Relaxed structures from a DFT study of these cases:
- C on O's site with added H near the interface of amorphous SiO2 on amorphous InGaZnO4 (model 2)
- C on O's site near the interface of amorphous SiO2 on amorphous InGaZnO4 (model 2)

They can include metastable forms and reference structures, such as a clean host or a free molecule. Learned potentials proposed many of the starting structures, and made any amorphous part.

A periodic cell (CGa20HIn20O149Si35Zn20, charge +2, net moment 1 μB), relaxed in r2SCAN:
246
Lattice="11 0 0 0 11 0 0 0 26.7144" pbc="T T T"
Si 6.198 2.909 0.007
In 0.002 9 0.043
Zn 9.588 1.167 0.083
O 3.865 9.002 0.093
O 4.751 3.631 0.166
O 7.377 3.867 0.501
Zn 10.916 3.653 0.6
O 6.863 9.463 0.615
O 6.756 6.843 0.656
Zn 5.234 10.326 0.727
O 9.814 10.569 0.962
O 6.369 1.626 1.158
Zn 2.72 7.681 1.222
Ga 2.267 10.769 1.296
O 9.762 7.918 1.351
O 9.635 2.47 1.613
O 3.944 6.28 1.657
O 3.999 0.121 1.848
Zn 2.445 2.644 1.814
O 1.449 9.226 1.79
O 9.082 5.423 2.02
O 1.098 4.153 2.082
In 8.435 9.311 2.154
O 1.417 1.082 2.262
Zn 10.686 6.618 2.378
C 6.393 2.018 2.501
In 5.729 6.672 2.512
Zn 10.39 0.857 2.577
In 8.11 3.557 2.552
H 5.54 2.69 2.686
O 1.479 6.895 2.898
O 3.559 3.373 3.148
In 2.855 5.339 3.215
O 7.405 7.754 3.377
O 8.765 10.934 3.427
Ga 4.392 10.316 3.512
O 6.769 5.131 3.618
Ga 1.53 8.612 3.666
O 3.437 8.771 3.702
O 6.206 10.279 3.697
Ga 8.451 6.117 3.793
In 0.157 3.689 3.887
Ga 7.162 0.845 4.202
O 9.184 4.124 4.338
Zn 1.635 0.872 4.418
O 10.922 1.73 4.37
O 4.441 6.368 4.371
O 10.024 6.836 4.38
O 3.518 0.524 4.563
Zn 4.355 2.377 4.58
O 0.692 10.021 4.586
O 1.476 4.824 5.134
Zn 6.853 8.778 5.064
Zn 9.803 10.979 5.16
Ga 5.685 5.26 5.327
Ga 3.658 7.783 5.443
O 1.726 7.864 5.538
O 8.37 1.396 5.585
O 5.758 1.44 5.678
O 4.396 3.942 5.798
O 5.008 9.09 5.941
O 8.357 9.596 6.024
O 6.612 6.822 6.1
O 2.245 2.03 6.243
In 0.141 6.447 6.154
Ga 2.603 3.861 6.308
O 7.006 4.288 6.324
In 9.007 3.33 6.361
In 4.295 0.064 6.51
Ga 0.989 9.561 6.463
O 10.877 0.087 6.882
O 9.466 5.395 6.978
O 3.91 6.75 7.007
Zn 6.104 2.778 7.192
Ga 7.694 5.849 7.292
O 2.599 9.974 7.252
Zn 8.199 0.515 7.37
Ga 0.818 1.573 7.402
O 10.82 3.114 7.442
O 10.796 8.395 7.424
Zn 5.534 7.786 7.484
Ga 8.966 8.843 7.578
O 8 2.335 8.08
O 2.597 4.234 8.097
O 0.996 6.199 8.173
Ga 2.928 6.125 8.419
O 8.117 7.431 8.367
O 4.481 0.631 8.511
O 8.374 10.174 8.744
Zn 0.282 4.456 8.815
Zn 3.327 2.56 8.876
O 5.344 3.12 8.927
O 1.67 1.47 9.034
O 7.219 5.199 9.018
O 5.374 8.785 9.029
Ga 0.605 7.867 9.225
In 3.49 9.755 9.16
O 2.534 7.774 9.539
Ga 8.611 2.732 9.786
O 4.236 5.867 9.769
Ga 8.711 6.147 9.808
Ga 5.659 4.681 9.889
O 0.477 9.614 10.015
O 9.963 1.502 10.061
Zn 9.771 10.557 10.078
O 9.507 4.385 10.16
O 10.27 7.122 10.217
In 5.327 1.384 10.368
In 6.929 8.873 10.374
Ga 0.688 1.947 10.504
O 3.707 2.631 10.833
O 1.04 3.794 10.776
O 7.356 2.138 11.046
O 3.437 10.599 11.037
Ga 3.736 7.082 11.162
O 7.857 7.058 11.183
O 6.045 10.642 11.27
O 8.658 9.69 11.511
Ga 2.738 3.893 11.652
O 5.931 4.726 11.712
In 1.538 10.087 11.748
Zn 10.553 4.614 11.946
O 5.34 7.896 11.864
O 0.876 1.083 12.091
O 3.025 5.656 12.219
In 9.641 7.91 12.254
O 2.724 8.248 12.276
In 7.556 0.339 12.484
Zn 6.965 3.379 12.63
O 10.803 6.273 12.803
In 6.699 6.369 12.803
In 4.369 9.674 12.752
Zn 1.478 7.018 13.177
O 0.313 9.025 13.294
O 2.555 3.4 13.409
O 6.226 1.856 13.483
O 10.342 3.416 13.614
O 8.094 4.693 13.557
O 8.185 7.529 13.842
O 2.439 10.468 13.795
O 8.966 0.604 13.855
In 0.953 2.054 13.915
O 5.674 10.491 14.118
In 3.458 5.029 14.281
O 5.27 6.188 14.4
Si 1.143 9.815 14.493
Si 9.188 4.052 14.607
Si 5.648 0.995 14.743
O 0.173 0.035 14.994
O 2.17 6.468 15.072
O 4.173 1.511 15.171
Si 9.529 10.898 15.162
Si 8.168 8.039 15.382
O 9.047 9.383 15.386
O 8.346 2.973 15.474
O 4.021 8.213 15.594
O 1.683 2.453 15.741
Si 5.296 7.217 15.696
O 9.883 4.978 15.764
O 6.586 8.151 15.754
O 1.441 8.874 15.762
O 6.603 1.128 16.053
Si 3.212 2.369 16.132
Si 2.529 7.724 16.061
O 3.933 3.939 16.165
O 9.185 0.701 16.508
Si 8.004 1.797 16.526
O 8.74 7.103 16.548
O 5.092 6.204 16.947
Si 9.447 5.776 17.117
Si 4.746 4.699 17.42
O 3.255 1.843 17.643
O 2.594 7.447 17.636
O 6.079 3.909 17.761
O 8.003 2.315 18.054
O 8.442 4.936 18.072
O 10.65 6.241 18.098
O 0.818 0.714 18.39
Si 7.478 3.745 18.571
O 3.812 4.678 18.711
Si 2.102 1.687 18.76
O 1.489 3.123 19.184
Si 2.701 7.8 19.217
O 9.915 9.749 19.261
O 3.115 9.336 19.491
Si 10.938 10.994 19.557
Si 10.931 6.501 19.683
O 1.276 7.38 19.839
O 2.958 0.988 19.952
O 3.827 6.921 19.971
O 7.298 3.724 20.177
Si 3.866 5.328 20.202
O 10.063 1.083 20.406
O 0.085 5.04 20.399
O 9.789 7.396 20.428
Si 2.639 10.507 20.513
Si 1.265 3.935 20.564
Si 9.378 8.95 20.609
O 1.043 10.387 20.589
O 2.594 4.749 20.991
O 5.174 4.952 21.022
O 7.787 9.039 20.975
Si 6.581 4.35 21.492
O 1.043 2.789 21.687
Si 9.561 0.532 21.852
O 9.929 9.905 21.872
O 7.94 0.525 21.988
O 3.237 10.409 21.992
O 7.47 5.543 22.097
Si 7.343 10.011 22.22
O 5.746 9.984 22.265
O 6.317 3.256 22.678
O 10.248 1.426 23.019
Si 4.472 10.652 22.972
Si 0.635 2.271 23.14
O 4.813 1.194 23.298
O 9.675 4.889 23.338
O 9.006 7.339 23.334
Si 8.352 5.843 23.41
O 7.875 9.621 23.718
Si 5.44 2.564 23.825
O 1.662 1.313 23.995
O 0.68 3.564 24.109
O 0.907 6.136 24.226
O 4.186 3.5 24.317
Si 8.99 8.613 24.324
Si 10.86 4.905 24.407
O 4.099 9.964 24.387
O 3.223 7.431 24.687
O 7.579 5.548 24.78
O 10.369 9.239 24.824
O 6.304 2.278 25.231
O 5.722 8.136 25.233
Si 2.043 6.507 25.306
Si 4.168 8.613 25.253
Si 1.494 1.381 25.606
O 8.322 8.01 25.732
Si 3.546 3.74 25.773
O 2.698 5.094 25.863
O 10.316 4.919 25.971
O 0.085 2.024 26.089
O 2.599 2.464 26.3
O 1.72 10.927 26.27
Si 6.845 8.116 26.371
O 1.372 7.304 26.542
In 8.423 5.682 26.654

A periodic cell (CGa20HIn20O149Si35Zn20, charge +2, net moment 1 μB), relaxed in r2SCAN:
246
Lattice="11 0 0 0 11 0 0 0 26.7144" pbc="T T T"
In 8.441 5.838 0.024
In 0.009 9.058 0.077
Zn 9.11 1.214 0.234
O 7.024 1.481 0.209
O 3.563 9.05 0.17
O 7.364 3.967 0.416
Zn 10.821 3.591 0.554
O 6.705 6.892 0.731
Zn 5.888 0.122 0.839
O 6.821 9.472 0.881
O 9.754 10.594 1.042
Ga 2.587 10.517 1.11
Zn 2.662 7.55 1.218
O 9.73 7.86 1.306
Zn 2.301 2.519 1.624
O 3.942 6.204 1.703
O 4.275 0.083 1.777
O 9.723 2.498 1.806
O 1.446 9.204 1.808
H 4.413 3.61 1.888
O 1.147 4.075 2.041
O 9.081 5.362 2.085
O 1.695 0.849 2.224
In 8.475 9.256 2.278
Zn 10.662 6.631 2.405
Zn 10.62 0.729 2.457
In 7.97 3.484 2.455
O 3.791 3.377 2.603
In 5.712 6.695 2.581
O 1.463 6.873 2.921
In 2.79 5.282 3.219
C 6.635 2.132 3.431
O 7.461 7.67 3.449
Ga 4.576 10.282 3.447
O 6.734 5.118 3.644
Ga 1.617 8.612 3.63
O 8.958 10.824 3.592
In 10.995 3.577 3.707
O 3.516 8.8 3.712
O 6.376 10.197 3.753
Ga 8.463 5.989 3.85
Zn 4.801 2.333 4.069
Zn 1.897 0.819 4.342
O 0.139 1.627 4.26
O 9.14 4.092 4.416
O 4.402 6.29 4.397
O 10.034 6.769 4.436
O 3.854 0.626 4.51
Ga 7.376 0.636 4.517
O 0.873 10.013 4.635
O 1.548 4.6 4.971
Zn 6.886 8.652 5.125
Zn 10.1 0.052 5.167
Ga 5.69 5.146 5.297
O 4.422 3.693 5.404
Ga 3.699 7.731 5.457
O 1.77 7.778 5.535
O 8.685 1.299 5.74
O 5.037 9.011 5.955
Ga 2.694 3.62 6.127
In 0.183 6.349 6.142
O 6.621 6.718 6.112
O 8.309 9.557 6.099
O 6.214 0.942 6.288
O 2.322 1.798 6.254
In 9.046 3.276 6.417
O 6.959 4.186 6.389
In 4.334 0.03 6.533
Ga 1.084 9.453 6.481
O 10.981 10.964 6.93
O 3.965 6.671 7.015
O 9.495 5.309 7.104
Zn 6.199 2.65 7.336
Ga 7.683 5.771 7.316
O 2.691 9.869 7.254
Zn 7.894 0.371 7.369
Ga 0.867 1.491 7.414
O 10.899 3.047 7.42
O 10.847 8.306 7.443
Zn 5.556 7.734 7.496
Ga 9.018 8.808 7.593
O 2.824 4.107 7.877
O 8.038 2.288 8.143
O 1.049 6.068 8.157
Ga 2.958 5.963 8.354
O 8.157 7.377 8.354
O 4.408 0.62 8.587
Zn 3.353 2.486 8.841
Zn 0.065 4.463 8.766
O 8.367 10.099 8.802
O 5.376 3.046 9.014
O 5.4 8.753 9.037
O 1.678 1.436 9.066
O 7.17 5.202 9.056
Ga 0.647 7.807 9.232
In 3.514 9.702 9.184
O 2.555 7.725 9.521
Ga 8.591 2.681 9.849
O 4.151 5.742 9.8
Ga 8.691 6.145 9.808
Ga 5.637 4.641 9.934
O 0.495 9.567 10.027
O 9.97 1.489 10.117
Zn 9.808 10.55 10.064
O 9.472 4.365 10.164
O 10.305 7.053 10.215
In 6.99 8.905 10.335
In 5.234 1.298 10.479
Ga 0.694 1.973 10.506
O 3.667 2.648 10.814
O 1.025 3.815 10.764
O 7.329 2.115 11.098
Ga 3.701 7.065 11.13
O 3.489 10.602 11.059
O 7.869 7.088 11.175
O 6.074 10.59 11.326
O 8.701 9.716 11.535
Ga 2.713 3.931 11.634
In 1.56 10.107 11.739
O 5.894 4.716 11.751
O 5.308 7.855 11.849
Zn 10.546 4.625 11.924
O 0.911 1.098 12.084
O 2.976 5.681 12.232
O 2.709 8.263 12.248
In 9.643 7.938 12.251
In 7.583 0.356 12.495
Zn 6.932 3.369 12.673
O 10.812 6.294 12.772
In 6.689 6.384 12.782
In 4.384 9.623 12.783
Zn 1.481 7.045 13.184
O 0.311 9.033 13.288
O 2.582 3.395 13.388
O 6.146 1.837 13.471
O 8.106 4.722 13.485
O 10.359 3.467 13.6
O 9.013 0.753 13.812
O 8.18 7.547 13.822
O 2.441 10.47 13.783
In 0.951 2.079 13.894
O 5.639 10.475 14.17
In 3.459 5.038 14.27
O 5.272 6.191 14.391
Si 1.136 9.837 14.478
Si 9.182 4.1 14.566
Si 5.607 0.99 14.762
O 0.172 0.062 14.972
O 2.167 6.492 15.055
Si 9.525 10.998 15.118
O 4.142 1.503 15.235
Si 8.172 8.109 15.344
O 8.939 9.516 15.268
O 8.302 3.033 15.406
O 4.027 8.22 15.57
O 1.646 2.482 15.723
O 9.851 5.045 15.719
Si 5.298 7.216 15.689
O 1.435 8.898 15.745
O 6.603 8.126 15.768
O 6.606 1.162 16.035
Si 2.527 7.753 16.04
Si 3.165 2.392 16.152
O 3.884 3.962 16.151
O 9.197 0.796 16.47
Si 7.995 1.87 16.485
O 8.902 7.274 16.494
O 5.088 6.208 16.935
Si 9.4 5.855 17.062
Si 4.653 4.733 17.427
O 2.571 7.5 17.615
O 3.166 1.926 17.68
O 8.211 5.092 17.846
O 5.919 3.876 17.852
O 7.999 2.442 17.989
O 10.55 6.156 18.156
O 0.744 0.779 18.422
Si 7.41 3.851 18.494
O 3.636 4.829 18.647
Si 2.02 1.76 18.805
Si 2.577 7.916 19.184
O 1.41 3.185 19.258
O 9.853 9.779 19.276
O 2.989 9.455 19.436
Si 10.853 0.047 19.579
Si 10.854 6.549 19.71
O 1.122 7.541 19.748
O 2.887 1.071 19.993
O 3.642 7.043 20.008
O 7.402 3.905 20.102
Si 3.804 5.453 20.145
O 9.935 1.133 20.383
O 9.688 7.421 20.442
O 0.141 5.154 20.505
Si 2.555 10.583 20.527
Si 9.291 8.985 20.622
O 0.959 10.487 20.637
Si 1.273 3.997 20.651
O 5.273 5.252 20.71
O 2.672 4.732 21.034
O 7.7 9.046 20.996
Si 6.528 4.484 21.338
Si 9.41 0.584 21.824
O 0.993 2.874 21.784
O 7.787 0.541 21.943
O 9.825 9.968 21.865
O 3.186 10.425 21.981
O 5.931 3.279 22.235
O 7.383 5.521 22.206
Si 7.248 10.014 22.246
O 5.657 9.884 22.348
O 10.07 1.504 22.978
Si 4.393 10.622 23.008
Si 0.486 2.273 23.177
O 4.828 1.144 23.31
O 9.648 4.982 23.377
O 8.895 7.411 23.377
Si 8.297 5.894 23.479
Si 5.334 2.64 23.564
O 7.834 9.715 23.745
O 1.437 1.237 24.021
O 4.017 3.419 24.172
O 0.509 3.491 24.236
O 0.973 6.032 24.244
Si 8.896 8.674 24.387
O 3.915 9.983 24.415
Si 10.815 4.916 24.46
O 6.483 2.741 24.723
O 3.23 7.398 24.792
O 7.572 5.637 24.874
O 10.306 9.233 24.878
Si 2.072 6.416 25.363
O 5.602 8.341 25.439
Si 4.021 8.695 25.37
Si 1.272 1.291 25.636
Si 3.52 3.586 25.688
O 8.191 8.136 25.794
O 2.78 5.002 25.903
O 10.285 4.964 26.025
O 10.866 1.865 26.21
O 2.46 2.394 26.241
Si 6.436 2.924 26.324
O 1.585 10.847 26.286
Si 6.754 8.233 26.529
O 1.311 7.181 26.573
O 4.835 3.277 26.669

A periodic cell (CGa20HIn20O149Si35Zn20, charge +2, net moment 1 μB), relaxed in r2SCAN:
246
Lattice="11 0 0 0 11 0 0 0 26.7144" pbc="T T T"
In 8.399 5.717 0.014
O 6.967 1.392 0.135
In 10.995 9.05 0.078
Zn 9.039 1.19 0.212
O 3.567 9.051 0.161
O 7.315 3.88 0.483
Zn 10.831 3.525 0.576
Zn 5.823 0.01 0.725
O 6.72 6.823 0.732
O 6.802 9.401 0.895
O 9.744 10.596 1.036
Ga 2.56 10.511 1.101
Zn 2.661 7.56 1.222
O 9.754 7.895 1.367
Zn 2.455 2.524 1.704
O 3.95 6.233 1.683
O 4.255 0.067 1.757
O 9.624 2.454 1.775
O 1.455 9.18 1.816
O 1.118 4.04 2.026
O 9.075 5.371 2.079
O 1.682 0.852 2.195
H 5.87 1.879 2.311
In 8.478 9.281 2.28
Zn 10.623 0.766 2.408
Zn 10.696 6.601 2.367
In 7.997 3.501 2.551
In 5.716 6.652 2.57
O 1.481 6.831 2.945
O 3.616 3.311 2.984
C 6.443 2.034 3.23
In 2.833 5.238 3.168
Ga 4.541 10.27 3.424
O 7.434 7.677 3.457
Ga 1.611 8.589 3.635
O 8.875 10.885 3.579
O 6.765 5.086 3.651
O 3.521 8.767 3.71
In 0.081 3.609 3.773
Ga 8.484 6.033 3.832
O 6.338 10.233 3.767
O 0.131 1.633 4.231
Zn 1.883 0.818 4.302
Zn 4.652 2.361 4.255
O 9.176 4.088 4.396
O 4.428 6.249 4.406
O 10.044 6.786 4.435
O 3.829 0.578 4.534
Ga 7.318 0.669 4.535
O 0.863 10.01 4.615
Zn 10.072 0.104 5.13
O 1.531 4.662 5.067
Zn 6.872 8.662 5.128
Ga 5.721 5.162 5.333
Ga 3.7 7.704 5.442
O 1.778 7.793 5.543
O 8.64 1.362 5.701
O 4.531 3.678 5.696
O 5.031 8.994 5.96
In 0.211 6.355 6.133
O 6.63 6.742 6.129
O 8.274 9.598 6.105
O 6.176 0.986 6.223
O 2.312 1.848 6.242
Ga 2.696 3.671 6.184
In 9.048 3.301 6.424
O 7.035 4.228 6.386
Ga 1.07 9.481 6.464
In 4.34 10.998 6.54
O 10.964 10.993 6.901
O 3.957 6.659 7.016
O 9.527 5.334 7.105
Zn 6.138 2.722 7.272
Ga 7.724 5.81 7.321
O 2.67 9.896 7.268
Zn 7.892 0.417 7.351
Ga 0.87 1.501 7.402
O 10.875 3.042 7.45
O 10.841 8.338 7.439
Zn 5.538 7.729 7.51
Ga 9.018 8.848 7.585
O 2.743 4.128 7.952
O 7.99 2.301 8.138
O 1.041 6.112 8.178
Ga 2.947 5.995 8.378
O 8.181 7.408 8.366
O 4.422 0.634 8.58
Zn 3.349 2.492 8.848
Zn 0.1 4.474 8.764
O 8.357 10.136 8.793
O 5.362 3.081 8.993
O 5.394 8.773 9.033
O 1.68 1.434 9.06
O 7.178 5.231 9.052
Ga 0.639 7.83 9.226
In 3.503 9.723 9.19
O 2.553 7.747 9.533
Ga 8.583 2.696 9.831
O 4.167 5.778 9.801
Ga 8.7 6.159 9.819
Ga 5.644 4.667 9.925
O 0.485 9.585 10.028
O 9.96 1.506 10.107
Zn 9.798 10.569 10.06
O 9.471 4.376 10.164
O 10.31 7.072 10.238
In 6.989 8.921 10.326
In 5.262 1.323 10.457
Ga 0.688 1.976 10.494
O 3.681 2.655 10.815
O 1.026 3.817 10.763
O 7.325 2.13 11.091
Ga 3.703 7.08 11.139
O 3.478 10.613 11.063
O 7.867 7.105 11.179
O 6.069 10.605 11.316
O 8.695 9.73 11.531
Ga 2.715 3.934 11.631
O 5.9 4.731 11.744
In 1.552 10.113 11.741
Zn 10.537 4.615 11.922
O 5.309 7.871 11.854
O 0.897 1.103 12.076
O 2.975 5.686 12.229
In 9.636 7.956 12.255
O 2.707 8.271 12.258
In 7.571 0.364 12.498
Zn 6.928 3.381 12.669
O 10.815 6.297 12.755
In 6.688 6.396 12.783
In 4.381 9.64 12.778
Zn 1.482 7.051 13.188
O 0.308 9.031 13.293
O 2.579 3.398 13.383
O 6.146 1.85 13.473
O 8.104 4.728 13.485
O 10.356 3.473 13.6
O 9.008 0.749 13.811
O 8.188 7.544 13.828
O 2.433 10.482 13.782
In 0.948 2.08 13.887
O 5.644 10.486 14.161
In 3.455 5.04 14.27
O 5.269 6.193 14.389
Si 1.133 9.841 14.481
Si 9.177 4.102 14.567
Si 5.604 1 14.76
O 0.166 0.064 14.972
O 2.164 6.497 15.054
Si 9.52 10.997 15.118
O 4.136 1.505 15.229
O 8.938 9.514 15.272
O 8.297 3.03 15.402
Si 8.173 8.106 15.351
O 4.026 8.221 15.575
O 1.64 2.484 15.716
O 9.842 5.045 15.723
Si 5.296 7.214 15.69
O 1.436 8.903 15.747
O 6.602 8.121 15.768
O 6.6 1.166 16.035
Si 2.526 7.755 16.044
Si 3.158 2.392 16.148
O 3.877 3.962 16.148
O 9.191 0.795 16.47
Si 7.99 1.87 16.484
O 8.901 7.273 16.505
O 5.083 6.204 16.934
Si 9.393 5.849 17.071
Si 4.647 4.729 17.426
O 2.565 7.5 17.618
O 3.156 1.92 17.674
O 5.912 3.87 17.85
O 8.2 5.089 17.853
O 7.997 2.441 17.987
O 10.547 6.139 18.163
O 0.741 0.764 18.424
Si 7.4 3.844 18.497
O 3.626 4.823 18.643
Si 2.015 1.748 18.805
Si 2.573 7.907 19.191
O 1.404 3.17 19.262
O 9.861 9.758 19.279
O 2.986 9.443 19.45
Si 10.852 0.033 19.584
Si 10.853 6.53 19.717
O 1.119 7.525 19.753
O 2.891 1.061 19.986
O 3.638 7.03 20.01
O 7.388 3.878 20.104
Si 3.798 5.441 20.144
O 9.926 1.113 20.385
O 9.686 7.402 20.448
O 0.139 5.136 20.513
Si 2.557 10.579 20.535
Si 9.293 8.966 20.624
O 0.96 10.485 20.646
Si 1.27 3.978 20.659
O 5.27 5.239 20.7
O 2.67 4.716 21.035
O 7.702 9.028 20.992
Si 6.509 4.455 21.34
Si 9.409 0.563 21.829
O 0.997 2.852 21.79
O 9.826 9.947 21.868
O 7.788 0.516 21.956
O 3.187 10.438 21.991
O 5.89 3.257 22.23
O 7.373 5.484 22.207
Si 7.247 9.988 22.247
O 5.655 9.867 22.331
O 10.069 1.487 22.978
Si 4.402 10.604 23.014
Si 0.488 2.248 23.185
O 4.85 1.115 23.352
O 9.631 4.938 23.396
O 8.882 7.367 23.383
Si 8.283 5.853 23.482
Si 5.314 2.631 23.579
O 7.822 9.67 23.746
O 1.426 1.209 24.035
O 3.978 3.385 24.176
O 0.512 3.466 24.243
O 0.947 6.009 24.274
Si 8.888 8.632 24.391
O 3.931 9.935 24.407
Si 10.801 4.879 24.479
O 6.473 2.778 24.723
O 3.213 7.361 24.812
O 7.538 5.594 24.869
O 10.297 9.199 24.874
Si 2.055 6.38 25.39
Si 4.021 8.654 25.372
O 5.598 8.28 25.454
Si 1.242 1.266 25.652
Si 3.489 3.539 25.703
O 8.197 8.091 25.804
O 2.759 4.965 25.92
O 10.263 4.905 26.042
O 10.825 1.83 26.209
O 2.421 2.361 26.265
Si 6.387 2.87 26.334
O 1.547 10.809 26.282
Si 6.761 8.165 26.534
O 1.298 7.154 26.599
O 4.793 3.189 26.663

A periodic cell (CGa20HIn20O149Si35Zn20, charge +2, net moment 1 μB), relaxed in r2SCAN:
246
Lattice="11 0 0 0 11 0 0 0 26.7144" pbc="T T T"
In 8.389 5.714 0.015
O 6.944 1.385 0.115
In 10.992 9.047 0.076
Zn 9.008 1.172 0.205
O 3.562 9.056 0.156
O 7.288 3.879 0.498
Zn 10.793 3.513 0.588
O 6.717 6.824 0.731
Zn 5.8 10.998 0.698
O 6.792 9.399 0.89
O 9.73 10.586 1.028
Ga 2.551 10.516 1.106
Zn 2.664 7.565 1.221
O 9.753 7.883 1.361
Zn 2.414 2.536 1.699
O 3.953 6.239 1.682
O 4.25 0.063 1.756
O 9.564 2.427 1.767
O 1.453 9.18 1.819
O 1.07 4.048 2.024
O 9.074 5.369 2.076
O 1.664 0.853 2.193
H 5.979 1.779 2.279
In 8.473 9.27 2.275
Zn 10.598 0.76 2.419
Zn 10.708 6.591 2.354
In 7.986 3.525 2.566
In 5.718 6.658 2.571
O 1.488 6.835 2.945
O 3.566 3.315 2.989
C 6.453 1.997 3.239
In 2.837 5.249 3.171
Ga 4.562 10.271 3.421
O 7.443 7.671 3.455
O 6.772 5.085 3.644
Ga 1.622 8.593 3.637
O 8.917 10.858 3.579
O 3.533 8.773 3.711
In 0.094 3.619 3.805
Ga 8.493 6.042 3.833
O 6.359 10.214 3.767
O 0.135 1.638 4.232
Zn 4.659 2.386 4.221
Zn 1.897 0.83 4.295
O 9.175 4.087 4.398
O 4.44 6.254 4.403
O 10.061 6.779 4.43
O 3.853 0.593 4.52
Ga 7.354 0.658 4.513
O 0.885 10.018 4.621
Zn 10.094 0.092 5.141
O 1.538 4.674 5.079
Zn 6.883 8.663 5.131
Ga 5.728 5.162 5.335
Ga 3.713 7.71 5.444
O 1.79 7.795 5.543
O 8.66 1.35 5.699
O 4.537 3.682 5.682
O 5.041 8.996 5.965
In 0.221 6.358 6.138
O 6.642 6.739 6.124
O 8.291 9.592 6.104
O 6.195 0.985 6.216
O 2.319 1.848 6.231
Ga 2.709 3.671 6.182
In 9.054 3.294 6.426
O 7.042 4.225 6.385
In 4.355 0.006 6.531
Ga 1.087 9.481 6.468
O 10.98 10.991 6.909
O 3.97 6.656 7.013
O 9.537 5.33 7.1
Zn 7.898 0.409 7.346
Zn 6.149 2.715 7.27
Ga 7.734 5.807 7.319
O 2.687 9.902 7.264
Ga 0.883 1.502 7.401
O 10.886 3.042 7.445
O 10.855 8.336 7.438
Zn 5.551 7.728 7.509
Ga 9.031 8.845 7.588
O 2.756 4.126 7.949
O 8 2.297 8.136
O 1.053 6.11 8.179
Ga 2.959 5.994 8.376
O 8.19 7.404 8.362
O 4.438 0.637 8.575
Zn 3.363 2.494 8.849
Zn 0.109 4.472 8.763
O 8.366 10.132 8.793
O 5.374 3.083 8.99
O 5.406 8.77 9.033
O 1.694 1.438 9.058
O 7.19 5.228 9.05
Ga 0.651 7.829 9.228
In 3.519 9.725 9.186
O 2.566 7.748 9.529
Ga 8.594 2.695 9.83
O 4.179 5.778 9.799
Ga 8.711 6.158 9.818
Ga 5.656 4.668 9.925
O 0.495 9.586 10.024
O 9.972 1.504 10.102
Zn 9.806 10.567 10.061
O 9.482 4.375 10.161
O 10.319 7.073 10.233
In 7 8.92 10.328
In 5.276 1.324 10.454
Ga 0.699 1.976 10.492
O 3.695 2.656 10.815
O 1.036 3.817 10.762
O 7.336 2.129 11.09
Ga 3.713 7.081 11.137
O 3.487 10.614 11.058
O 7.876 7.102 11.178
O 6.078 10.605 11.314
O 8.704 9.728 11.532
Ga 2.725 3.933 11.63
O 5.91 4.731 11.743
In 1.561 10.113 11.738
Zn 10.549 4.619 11.922
O 5.318 7.871 11.853
O 0.906 1.103 12.074
O 2.986 5.685 12.226
In 9.647 7.952 12.254
O 2.716 8.271 12.255
In 7.579 0.361 12.499
Zn 6.937 3.38 12.669
O 10.821 6.296 12.763
In 6.696 6.395 12.784
In 4.389 9.641 12.774
Zn 1.489 7.05 13.185
O 0.316 9.035 13.288
O 2.587 3.398 13.382
O 6.152 1.85 13.472
O 8.11 4.727 13.489
O 10.362 3.47 13.6
O 9.013 0.745 13.815
O 8.194 7.546 13.828
O 2.441 10.483 13.78
In 0.955 2.079 13.885
O 5.65 10.486 14.159
In 3.463 5.041 14.268
O 5.275 6.195 14.389
Si 1.141 9.842 14.477
Si 9.184 4.1 14.568
Si 5.611 0.999 14.759
O 0.174 0.065 14.971
O 2.171 6.496 15.053
Si 9.528 10.994 15.121
O 4.144 1.504 15.231
O 8.952 9.509 15.279
O 8.305 3.028 15.404
Si 8.179 8.105 15.352
O 4.032 8.223 15.577
O 1.647 2.485 15.714
O 9.85 5.04 15.726
Si 5.302 7.216 15.69
O 1.442 8.903 15.742
O 6.607 8.126 15.766
O 6.607 1.162 16.034
Si 2.53 7.755 16.043
Si 3.164 2.393 16.147
O 3.884 3.962 16.146
O 9.198 0.792 16.472
Si 7.997 1.867 16.485
O 8.898 7.265 16.506
O 5.089 6.206 16.934
Si 9.399 5.845 17.074
Si 4.652 4.731 17.424
O 2.565 7.502 17.617
O 3.159 1.925 17.674
O 5.917 3.871 17.847
O 8.211 5.081 17.862
O 7.998 2.435 17.988
O 10.553 6.141 18.163
O 0.743 0.768 18.422
Si 7.404 3.839 18.5
O 3.629 4.824 18.639
Si 2.017 1.751 18.803
Si 2.574 7.909 19.189
O 1.403 3.172 19.264
O 9.861 9.761 19.275
O 2.986 9.447 19.448
Si 10.852 0.036 19.58
Si 10.855 6.532 19.718
O 1.122 7.526 19.756
O 2.891 1.064 19.985
O 3.641 7.033 20.006
O 7.383 3.87 20.107
Si 3.799 5.443 20.14
O 9.925 1.116 20.38
O 9.688 7.405 20.446
O 0.139 5.138 20.515
Si 2.556 10.582 20.533
Si 9.293 8.969 20.62
O 0.959 10.489 20.644
Si 1.271 3.981 20.661
O 5.271 5.242 20.696
O 2.671 4.72 21.032
O 7.701 9.029 20.987
Si 6.504 4.452 21.339
Si 9.405 0.566 21.823
O 0.999 2.857 21.795
O 9.824 9.95 21.864
O 7.784 0.518 21.95
O 3.185 10.44 21.989
O 5.874 3.259 22.229
O 7.368 5.478 22.208
Si 7.245 9.989 22.242
O 5.653 9.87 22.328
O 10.062 1.492 22.972
Si 4.401 10.606 23.012
Si 0.482 2.249 23.185
O 4.848 1.115 23.357
O 9.622 4.932 23.401
O 8.876 7.363 23.382
Si 8.275 5.849 23.484
Si 5.301 2.636 23.58
O 7.82 9.67 23.741
O 1.41 1.205 24.04
O 3.958 3.38 24.176
O 0.504 3.463 24.248
O 0.932 6.008 24.282
Si 8.884 8.63 24.387
O 3.928 9.934 24.403
Si 10.79 4.874 24.485
O 6.457 2.797 24.724
O 3.2 7.362 24.811
O 7.529 5.595 24.871
O 10.294 9.194 24.87
Si 2.045 6.38 25.394
O 5.589 8.273 25.45
Si 4.013 8.653 25.368
Si 1.224 1.266 25.656
Si 3.472 3.536 25.703
O 8.191 8.092 25.8
O 2.749 4.965 25.922
O 10.248 4.897 26.047
O 10.804 1.825 26.216
O 2.399 2.364 26.268
Si 6.368 2.87 26.336
O 1.535 10.809 26.285
Si 6.754 8.163 26.529
O 1.292 7.153 26.605
O 4.773 3.184 26.663
